Q: What does r2SCAN with half a core hole give for an O atom (neighbours In at 2.06 Å (which has 6 O), In at 2.07 Å (6 O), In at 2.20 Å (6 O)) in amorphous In-Zn-O with In:Zn = 5:1 (melt-quench model no. 3, without defects, 1 eV smearing, energy calibration from the experimental ZnO peak position) (remark: not checked against measurements; a learned potential made the glass)?
A: The X-ray absorption cross-section σ at O K-edge peak 1 of 2 is 1.07 Mb and the maximum cross-section σ_max of O K-edge absorption peak 2 of 2 is 0.87 Mb.

Task: estimate the LAK with a full core hole on r2SCAN geometries result for an O atom (neighbours Ga at 2.02 Å (which has 5 O), In at 2.07 Å (5 O), In at 2.11 Å (5 O), Ga at 2.20 Å (5 O); 2.73 Å from the defect) at an O vacancy (charge 0; the missing O was bonded to 2 In and 2 Ga; nearest metals Ga at 1.5 Å, In at 1.9 Å, In at 2.3 Å, Ga at 2.5 Å and Ga at 3.4 Å) in amorphous In-Ga-O with In:Ga = 1:2 (broadened by 1 eV, energy scale aligned to the experimental peak of ZnO) (remark: not checked against measurements; a learned potential made the glass).
Answer: X-ray absorption cross-section σ at O K-edge peak 1 of 4 0.85 Mb, maximum cross-section σ_max of O K-edge absorption peak 2 of 4 0.72 Mb, O K-edge XANES peak cross-section (peak 3 of 4) 0.82 Mb and maximum cross-section of the 4th of 4 peaks in the O K-edge absorption spectrum 0.48 Mb

Q: What does r2SCAN with a full core hole give for an O atom (neighbours In at 2.14 Å (which has 5 O), In at 2.17 Å (6 O), In at 2.19 Å (5 O), In at 2.25 Å (5 O); 2.91 Å from the defect) at an O vacancy (charge +2; the missing O was bonded to 2 In and 2 Zn; nearest metals Zn at 2.0 Å, In at 2.2 Å, Zn at 2.3 Å, In at 2.4 Å and In at 3.6 Å) in amorphous In-Zn-O with In:Zn = 2:1 (broadened by 1 eV, energy scale aligned to the experimental peak of ZnO) (remark: not checked against measurements; a learned potential made the glass; includes a lasting rearrangement of the glass)?
A: The X-ray absorption cross-section σ at O K-edge peak 1 of 4 is 1.17 Mb, the maximum cross-section σ_max of O K-edge absorption peak 2 of 4 is 0.67 Mb, the O K-edge XANES peak cross-section (peak 3 of 4) is 0.60 Mb and the maximum cross-section of the 4th of 4 peaks in the O K-edge absorption spectrum is 0.41 Mb.

Task: estimate the r2SCAN with half a core hole result for an O atom (neighbours Ga at 1.84 Å (which has 4 O), In at 2.11 Å (6 O), In at 2.20 Å (5 O)) in reduced-density amorphous InGaZnO4 (ρ = 4.75 g cm⁻³) (melt-quench model no. 7, without defects, 1 eV smearing, energy calibration from the experimental ZnO peak position) (remark: not checked against measurements; a learned potential made the glass).
Answer: X-ray absorption cross-section σ at O K-edge peak 1 of 4 1.23 Mb, maximum cross-section σ_max of O K-edge absorption peak 2 of 4 0.88 Mb, O K-edge XANES peak cross-section (peak 3 of 4) 0.75 Mb and maximum cross-section of the 4th of 4 peaks in the O K-edge absorption spectrum 0.65 Mb

Task: estimate the r2SCAN with half a core hole result for an O atom (neighbours Ga at 1.89 Å (which has 5 O), In at 2.12 Å (5 O), In at 2.34 Å (6 O), In at 2.42 Å (4 O); 2.52 Å from the defect) at an O vacancy (charge 0; the missing O was bonded to 2 In, 1 Ga and 1 Zn; nearest metals In at 1.9 Å, Ga at 2.2 Å, Zn at 2.4 Å, In at 2.8 Å and Ga at 3.5 Å) in amorphous indium gallium zinc oxide with an atomic ratio of In:Ga:Zn = 2:3:1 (broadened by 1 eV, energy scale aligned to the experimental peak of ZnO) (remark: not checked against measurements; a learned potential made the glass).
Answer: X-ray absorption cross-section σ at O K-edge peak 1 of 4 1.12 Mb, maximum cross-section σ_max of O K-edge absorption peak 2 of 4 1.20 Mb, O K-edge XANES peak cross-section (peak 3 of 4) 0.81 Mb and maximum cross-section of the 4th of 4 peaks in the O K-edge absorption spectrum 0.45 Mb

Q: What does r2SCAN with half a core hole give for an O atom (of a hydroxyl; neighbours Zn at 1.99 Å (which has 4 O), Zn at 2.07 Å (4 O), In at 2.17 Å (5 O); H at 1.022 Å; 1.02 Å from the defect) at interstitial H (charge +1; as a hydroxyl; nearest metals Zn at 2.4 Å, Zn at 2.5 Å, Zn at 2.5 Å, Zn at 2.6 Å and In at 2.7 Å) in amorphous In-Zn oxide (In:Zn = 1:5) (1 eV broadening, energy scale calibrated to ZnO's measured peak) (remark: not checked against measurements; a learned potential made the glass)?
A: The X-ray absorption cross-section σ at O K-edge peak 1 of 3 is 0.82 Mb, the maximum cross-section σ_max of O K-edge absorption peak 2 of 3 is 1.30 Mb and the O K-edge XANES peak cross-section (peak 3 of 3) is 0.68 Mb.

Task: estimate the LAK with a full core hole on r2SCAN geometries result for an O atom (neighbours Zn at 1.86 Å (which has 4 O), Zn at 1.88 Å (4 O), Zn at 1.91 Å (4 O)) in amorphous Ga-Zn-O with Ga:Zn = 1:2 (melt-quench model no. 6, without defects, 1 eV smearing, energy calibration from the experimental ZnO peak position) (remark: not checked against measurements; a learned potential made the glass).
Answer: height of the only peak in the O K-edge absorption cross-section 0.96 Mb

Q: What does r2SCAN with a full core hole give for an O atom (neighbours Ga at 1.93 Å (which has 4 O), Ga at 2.17 Å (6 O), In at 2.21 Å (6 O), In at 2.22 Å (5 O)) in amorphous In-Ga-O with In:Ga = 1:5 (melt-quench model no. 2, without defects, 1 eV smearing, energy calibration from the experimental ZnO peak position) (remark: not checked against measurements; a learned potential made the glass)?
A: The X-ray absorption cross-section σ at O K-edge peak 1 of 2 is 1.17 Mb and the maximum cross-section σ_max of O K-edge absorption peak 2 of 2 is 0.86 Mb.

Q: What does r2SCAN with half a core hole give for an O atom (of a hydroxyl; neighbours Zn at 1.98 Å (which has 4 O), Ga at 2.03 Å (5 O); H at 0.968 Å; 0.97 Å from the defect) at interstitial H (charge +1; as a hydroxyl; nearest metals Zn at 2.3 Å, Ga at 2.4 Å, Zn at 2.8 Å, Ga at 3.0 Å and Ga at 3.1 Å) in amorphous Ga-Zn oxide (Ga:Zn = 2:1) (1 eV broadening, energy scale calibrated to ZnO's measured peak) (remark: not checked against measurements; a learned potential made the glass)?
A: The X-ray absorption cross-section σ at O K-edge peak 1 of 3 is 1.27 Mb, the maximum cross-section σ_max of O K-edge absorption peak 2 of 3 is 1.19 Mb and the O K-edge XANES peak cross-section (peak 3 of 3) is 0.77 Mb.

Q: What does LAK with a full core hole on r2SCAN geometries give for an O atom (of a hydroxyl; neighbours In at 2.15 Å (which has 6 O), In at 2.19 Å (5 O), Zn at 2.42 Å (5 O); H at 0.985 Å; 0.98 Å from the defect) at interstitial H (charge +1; as a hydroxyl; nearest metals In at 2.4 Å, In at 2.6 Å, Ga at 2.6 Å, Ga at 2.6 Å and Zn at 2.7 Å) in amorphous indium gallium zinc oxide with an atomic ratio of In:Ga:Zn = 3:2:1 (broadened by 1 eV, energy scale aligned to the experimental peak of ZnO) (remark: not checked against measurements; a learned potential made the glass)?
A: The X-ray absorption cross-section σ at O K-edge peak 1 of 3 is 0.92 Mb, the maximum cross-section σ_max of O K-edge absorption peak 2 of 3 is 1.25 Mb and the O K-edge XANES peak cross-section (peak 3 of 3) is 1.15 Mb.

Task: estimate the LAK with a full core hole on r2SCAN geometries result for an O atom (of a hydroxyl; neighbours Ga at 1.88 Å (which has 4 O), Zn at 1.94 Å (4 O); H at 0.981 Å; 0.98 Å from the defect) at interstitial H (charge +1; as a hydroxyl; nearest metals Zn at 2.3 Å, Zn at 2.3 Å, Ga at 2.4 Å, Zn at 2.5 Å and Ga at 3.0 Å) in amorphous Ga-Zn oxide (Ga:Zn = 1:1) (1 eV broadening, energy scale calibrated to ZnO's measured peak) (remark: not checked against measurements; a learned potential made the glass).
Answer: X-ray absorption cross-section σ at O K-edge peak 1 of 2 1.48 Mb and maximum cross-section σ_max of O K-edge absorption peak 2 of 2 0.39 Mb

Task: estimate the r2SCAN with a full core hole result for an O atom (neighbours Ga at 1.81 Å (which has 4 O), Ga at 1.82 Å (4 O)) in amorphous indium gallium zinc oxide with an atomic ratio of In:Ga:Zn = 1:3:2 (melt-quench model no. 5, without defects, 1 eV smearing, energy calibration from the experimental ZnO peak position) (remark: not checked against measurements; a learned potential made the glass).
Answer: X-ray absorption cross-section σ at O K-edge peak 1 of 3 0.97 Mb, maximum cross-section σ_max of O K-edge absorption peak 2 of 3 0.41 Mb and O K-edge XANES peak cross-section (peak 3 of 3) 0.39 Mb

Q: What does LAK with a full core hole on r2SCAN geometries give for the mean spectrum of 64 random O atoms in amorphous In-Ga-O with In:Ga = 1:1 (without defects, with a broadening of 1 eV, energy calibration based on the measured peak position of ZnO) (remark: not checked against measurements; a learned potential made the glass)?
A: The X-ray absorption cross-section σ at O K-edge peak 1 of 2 is 0.90 Mb and the maximum cross-section σ_max of O K-edge absorption peak 2 of 2 is 0.75 Mb.

Task: estimate the LAK with a full core hole on r2SCAN geometries result for an O atom (of a hydroxyl; neighbours Zn at 1.99 Å (which has 4 O), Zn at 2.13 Å (4 O), Zn at 2.16 Å (5 O); H at 0.987 Å; 0.99 Å from the defect) at interstitial H (charge +1; as a hydroxyl; nearest metals Zn at 2.3 Å, Zn at 2.5 Å, Zn at 2.5 Å, Zn at 2.6 Å and Ga at 2.8 Å) in amorphous indium gallium zinc oxide with an atomic ratio of In:Ga:Zn = 2:1:3 (broadened by 1 eV, energy scale aligned to the experimental peak of ZnO) (remark: not checked against measurements; a learned potential made the glass).
Answer: X-ray absorption cross-section σ at O K-edge peak 1 of 2 1.28 Mb and maximum cross-section σ_max of O K-edge absorption peak 2 of 2 1.19 Mb

Q: What does LAK with a full core hole on r2SCAN geometries give for an O atom (neighbours Ga at 1.81 Å (which has 4 O), In at 2.10 Å (6 O), In at 2.27 Å (5 O); 3.37 Å from the defect) at an O vacancy (charge 0; the missing O was bonded to 4 In; nearest metals In at 1.8 Å, In at 1.9 Å, In at 1.9 Å, In at 3.6 Å and In at 3.7 Å) in amorphous indium gallium zinc oxide with an atomic ratio of In:Ga:Zn = 5:1:3 (broadened by 1 eV, energy scale aligned to the experimental peak of ZnO) (remark: not checked against measurements; a learned potential made the glass)?
A: The X-ray absorption cross-section σ at O K-edge peak 1 of 2 is 0.89 Mb and the maximum cross-section σ_max of O K-edge absorption peak 2 of 2 is 0.79 Mb.

Q: What does LAK with a full core hole on r2SCAN geometries give for an O atom (neighbours Zn at 2.00 Å (which has 4 O), In at 2.14 Å (6 O), In at 2.18 Å (6 O), In at 2.18 Å (5 O)) in amorphous indium gallium zinc oxide with an atomic ratio of In:Ga:Zn = 4:1:1 (melt-quench model no. 5, without defects, 1 eV smearing, energy calibration from the experimental ZnO peak position) (remark: not checked against measurements; a learned potential made the glass)?
A: The X-ray absorption cross-section σ at O K-edge peak 1 of 3 is 0.78 Mb, the maximum cross-section σ_max of O K-edge absorption peak 2 of 3 is 0.75 Mb and the O K-edge XANES peak cross-section (peak 3 of 3) is 0.76 Mb.